Simulation summary

α-cristobalite SiO2(101) with single silanols (one OH per surface Si) at 4.9 per nm², reaction O-H* + Si2Cl6 → O-Si(SiCl3)Cl2* + HCl (first ligand exchange; SiCl3 = trichlorosilyl), 1.63 nm² surface cell; rev-vdW-DF2//r2SCAN+rVV10 (remark: not checked against measurements); binding energy before reaction (negative if bound): -0.48 eV; energy of the separated products relative to the separated reactants: -0.48 eV; pre-desorption reaction energy, from separated reactants to adsorbed products: -0.61 eV; desorption energy of the volatile product: 0.12 eV
Si(100)-(2×1), with one Br on each dimer atom, etch step (*Si)2(*SiBr)SiBr + Br(g) → (*Si)(*SiBr)SiBr2 + *Si• (Br• breaking the Si-Si back bond), 1.18 nm² cell; HSE06-D3(BJ)//r2SCAN+rVV10 (remark: not checked against measurements; without the halogen atom's spin-orbit coupling); initial-state adsorption energy E_ads (negative values indicate binding): -0.30 eV
H-terminated Ge(100)-(2×1) with one H per dimer atom, reaction Ge-H* + SiCl4 → Ge-SiCl3* + HCl (ligand exchange on a hydrogen-ended surface), 1.28 nm² surface cell; HSE06-D3(BJ)//r2SCAN+rVV10 (remark: not checked against measurements); binding energy before reaction (negative if bound): -0.50 eV; energy of the separated products relative to the separated reactants: 0.00 eV; pre-desorption reaction energy, from separated reactants to adsorbed products: -0.19 eV; desorption energy of the volatile product: 0.19 eV
(0001) face of beta-Si3N4 carrying 6.0 NH2 and 6.0 NH groups per square nanometer, etch step (*N)2(*NH)SnF + HF(g) → (*N)2SnF2···*NH2 (HF adding across the Sn-N back bond (to *NH); Sn in place of the reacting Si atom), 1.50 nm² surface cell; RPBE//r2SCAN+rVV10 (remark: not checked against measurements); binding energy of the reactant to the surface (negative if bound): -0.45 eV; energy of the product state with respect to the non-interacting reactants: -0.61 eV
H-covered Si(001)-2×1, reaction SiCl4(g) + H* → SiCl3* + HCl(g) (exchange with a surface group; the two bonds swap partners) at a surface Ge atom next to Ge, 2.36 nm² cell; ωB97M-V//r2SCAN+rVV10 (remark: not checked against measurements); binding energy before reaction (negative if bound): -0.37 eV; energy of the separated products relative to the separated reactants: 0.22 eV
clean Si(001)-2×1 with a single C atom immediately beneath the site, reaction GeH4(g) → GeH3* + H* (dissociative adsorption) at the two atoms of one dimer (bare Si and bare Si), 2.36 nm² surface cell; RPBE//r2SCAN+rVV10 (remark: not checked against measurements); binding energy before reaction (negative if bound): 0.11 eV; overall reaction energy, from the separated reactants to the product: -1.96 eV
hydroxyl-covered alpha-Al2O3(0001) with 15.3 OH groups per square nanometer in bridging positions, etch step *Al + *OH + HCl(g) → *Al-Cl + H2O(g) (HCl turning OH into H2O), 1.37 nm² surface cell; ωB97M-V//r2SCAN+rVV10 (remark: not checked against measurements); initial-state adsorption energy E_ads (negative values indicate binding): -0.38 eV; ΔE (separated reactants → separated products): 0.32 eV
aminated monoclinic HfO2(001), with 3.8 bridging NH2 and 3.8 bridging OH per nm², etch step *Hf + *OH + HCl(g) → *Hf-Cl + H2O(g) (HCl turning OH into H2O), 1.06 nm² cell; r2SCAN+rVV10 (remark: not checked against measurements; the surface is metastable, as it has a lower form); initial-state adsorption energy E_ads (negative values indicate binding): -0.31 eV; overall reaction energy at the most favorable site found, separated reactants to separated products: 0.69 eV
clean Ge(001) 2×1, reaction GeH4(g) → GeH3* + H* (dissociative adsorption; GeH3 goes to the P atom and H to the Ge atom) at the two atoms of one dimer (bare Ge and bare P), 2.56 nm² surface cell; r2SCAN+rVV10 (remark: not checked against measurements); binding energy before reaction (negative if bound): -0.33 eV; overall reaction energy, from the separated reactants to the product: -1.34 eV
otherwise H-covered Si(001)-2×1, with one As atom in the nearest like top site that isn't bonded to the site, reaction SiH2Cl2(g) → SiH2Cl* + Cl* (dissociative adsorption) at the two atoms of one dimer (bare Si and bare Si), no H on As, 2.36 nm² cell; rev-vdW-DF2//r2SCAN+rVV10 (remark: not checked against measurements); binding energy before reaction (negative if bound): -0.42 eV; overall reaction energy, from the separated reactants to the product: -2.26 eV